DFT results

4H-SiC(0001) with a monolayer of H (one on each outermost Si atom), etch step (*C)3Si• + CHF3(g) → (*C)3SiF + CHF2(g) (the dangling bond taking F from CHF3), 0.98 nm² surface cell; HSE06-D3(BJ)//r²SCAN+rVV10 (remark: on the hexagonally stacked one of this polytype's two terraces); calculated gap of the thin slab with its surface states (before the step) 2.21 eV; highest occupied level of the slab (before the step, relative to vacuum) -5.63 eV; lowest unoccupied level of the slab (before the step, relative to vacuum) -3.42 eV; calculated gap of the thin slab with its surface states (at the transition state) 0.99 eV; calculated gap of the thin slab with its surface states (after the step, with any gaseous product gone) 3.42 eV; highest occupied level of the slab (after the step, with any gaseous product gone, relative to vacuum) -6.71 eV
α-cristobalite SiO2(101) with a surface OCH3 density of 4.9 nm⁻², etch step (*O)3Si(OCH3) + HF(g) + H2O(g) → (*O)2SiF(OCH3) + *OH + H2O(g) (HF breaking the Si-O back bond, with H2O as the proton's relay), 1.63 nm² surface cell; HSE06-D3(BJ)//r²SCAN+rVV10 (remark: the product has a lower form); calculated gap of the thin slab with its surface states (after the step, with any gaseous product gone) 6.86 eV; highest occupied level of the slab (after the step, with any gaseous product gone, relative to vacuum) -7.50 eV; lowest unoccupied level of the slab (after the step, with any gaseous product gone, relative to vacuum) -0.64 eV
(100) silicon with a 2×1 dimer reconstruction and every dimer atom singly H-terminated, etch step (*Si)2(*SiH)Si• + COF2(g) → (*Si)2(*SiH)SiF + COF(g) (the dangling bond taking F from COF2), 1.18 nm² surface cell; HSE06-D3(BJ)//r²SCAN+rVV10 (remark: its k-points omit Γ, so the gap may be too wide); calculated gap of the thin slab with its surface states (before the step) 1.48 eV; highest occupied level of the slab (before the step, relative to vacuum) -5.30 eV; lowest unoccupied level of the slab (before the step, relative to vacuum) -3.83 eV; calculated gap of the thin slab with its surface states (at the transition state) 0.93 eV; calculated gap of the thin slab with its surface states (after the step, with any gaseous product gone) 2.09 eV; highest occupied level of the slab (after the step, with any gaseous product gone, relative to vacuum) -5.70 eV
hydrogen-terminated Si(111) surface, reaction Cl(g) + H* → HCl(g) (abstraction by a radical) at a surface Si atom, 1.15 nm² supercell; HSE06-D3(BJ)//r²SCAN+rVV10 (remark: its k-points omit Γ, so the gap may be too wide); calculated gap of the thin slab with its surface states (before the step) 1.68 eV; highest occupied level of the slab (before the step, relative to vacuum) -5.24 eV; lowest unoccupied level of the slab (before the step, relative to vacuum) -3.56 eV
β-Si3N4(0001) with 6.0 NH2 and 6.0 NH per nm², reaction N-SiH2Cl* + N → N-SiHCl* + NH (hydrogen abstraction by a radical; following N-H* + SiH2Cl2 → N-SiH2Cl* + HCl; the grafted Si is bonded to one NH of the surface), 1.50 nm² cell; HSE06-D3(BJ)//r²SCAN+rVV10; calculated gap of the thin slab with its surface states (before the step) 4.44 eV; highest occupied level of the slab (before the step, relative to vacuum) -5.32 eV; lowest unoccupied level of the slab (before the step, relative to vacuum) -0.88 eV; calculated gap of the thin slab with its surface states (at the transition state) 2.59 eV; calculated gap of the thin slab with its surface states (after the step, with any gaseous product gone) 2.80 eV; highest occupied level of the slab (after the step, with any gaseous product gone, relative to vacuum) -5.30 eV
AlN(10-10) surface passivated with one fluorine atom on every top-layer aluminum and one hydrogen atom on every top-layer nitrogen, etch step *NH + HI(g) → I (on 1 Al) + *NH-H (HI splitting its H-I bond), 0.93 nm² surface cell; HSE06-D3(BJ)//r²SCAN+rVV10; calculated gap of the thin slab with its surface states (before the step) 6.05 eV; highest occupied level of the slab (before the step, relative to vacuum) -9.18 eV; lowest unoccupied level of the slab (before the step, relative to vacuum) -3.14 eV; calculated gap of the thin slab with its surface states (at the transition state) 4.37 eV; calculated gap of the thin slab with its surface states (with the products adsorbed) 4.60 eV
Si0.5Ge0.5(100) fully covered by OH–Si–Ge–H dimers, with the adsorbates on alternating sides of the row, etch step (*GeH)(*Si)2Si(OH) + H2O(g) + H2O(g) → (*Si)2Si(OH)2 + *GeH2 + H2O(g) (H2O breaking the Si-Ge dimer bond, with a second H2O as the proton's relay), scission of the 2.47 Å bond at the Si center initially coordinated by one O (1.66 Å), two Si (2.35, 2.36 Å) and one Ge (2.47 Å), 1.22 nm² cell; HSE06-D3(BJ)//r²SCAN+rVV10 (remark: its k-points omit Γ, so the gap may be too wide; one random arrangement of the alloy); calculated gap of the thin slab with its surface states (before the step) 1.89 eV; highest occupied level of the slab (before the step, relative to vacuum) -4.98 eV; lowest unoccupied level of the slab (before the step, relative to vacuum) -3.09 eV; calculated gap of the thin slab with its surface states (at the transition state) 1.90 eV; calculated gap of the thin slab with its surface states (after the step, with any gaseous product gone) 1.97 eV; highest occupied level of the slab (after the step, with any gaseous product gone, relative to vacuum) -5.09 eV
(100) germanium with a 2×1 dimer reconstruction and every dimer atom singly H-terminated, etch step (*Ge)2(*GeH)Ge• + ClF3(g) → (*Ge)2(*GeH)GeF + ClF2(g) (the dangling bond taking F from ClF3), 1.28 nm² surface cell; HSE06-D3(BJ)//r²SCAN+rVV10 (remark: a structure isn't fully relaxed; its k-points omit Γ, so the gap may be too wide); calculated gap of the thin slab with its surface states (after the step, with any gaseous product gone) 1.75 eV; highest occupied level of the slab (after the step, with any gaseous product gone, relative to vacuum) -5.42 eV; lowest unoccupied level of the slab (after the step, with any gaseous product gone, relative to vacuum) -3.66 eV
hydroxyl-covered α-phase Al2O3(0001), terminal OH 5.1 nm⁻², bridging OH 5.1 nm⁻², etch step *Al + *OH + HCl(g) → *Al-Cl + H2O(g) (HCl turning OH into H2O), 1.37 nm² surface cell; HSE06-D3(BJ)//r²SCAN+rVV10; calculated gap of the thin slab with its surface states (before the step) 6.73 eV; highest occupied level of the slab (before the step, relative to vacuum) -8.36 eV; lowest unoccupied level of the slab (before the step, relative to vacuum) -1.63 eV; calculated gap of the thin slab with its surface states (after the step, with any gaseous product gone) 6.75 eV; highest occupied level of the slab (after the step, with any gaseous product gone, relative to vacuum) -8.58 eV; lowest unoccupied level of the slab (after the step, with any gaseous product gone, relative to vacuum) -1.82 eV
clean hexagonal La2O3(0001), etch step COF2(g) → COF (on 1 La and 1 O) + F (on 3 La), with the surface's La-O formed (COF2 breaking its C-F bond), 1.20 nm² surface cell; HSE06-D3(BJ)//r²SCAN+rVV10; calculated gap of the thin slab with its surface states (before the step) 5.39 eV; highest occupied level of the slab (before the step, relative to vacuum) -6.44 eV; lowest unoccupied level of the slab (before the step, relative to vacuum) -1.05 eV; calculated gap of the thin slab with its surface states (with the products adsorbed) 5.24 eV
(110)-oriented GaP surface, otherwise free of adsorbates, reaction Cl* + H* → HCl(g) (recombinative desorption) at two top atoms that face each other across a trough (Ga-Cl and P-H), 1.25 nm² supercell; r²SCAN+rVV10 (remark: its k-points omit Γ, so the gap may be too wide); calculated gap of the thin slab with its surface states (before the step) 1.82 eV; calculated gap of the thin slab with its surface states (after the step, with any gaseous product gone) 1.88 eV
bare wurtzite ZnO(10-10), etch step *ZnCl + HCl(g) → *ZnCl-Cl + H (on 1 O), where Cl is shared with Zn (HCl splitting its H-Cl bond; once the site has reacted with 1 HCl), 1.34 nm² cell; r²SCAN+rVV10; calculated gap of the thin slab with its surface states (before the step) 1.25 eV; calculated gap of the thin slab with its surface states (with the products adsorbed) 1.27 eV